First-principles data

[PET-OMAD-S (machine-learned potential)] alpha-germanium monotelluride (R3m), -2.4% biaxial strain in the (10-10) plane (remark: without LO-TO splitting): highest-frequency Γ mode without LO–TO splitting = 113 1/cm [expt.: unstrained GeTe (rhombohedral, R3m): highest zone-centre phonon 140 cm⁻¹ (A1 mode, Raman)]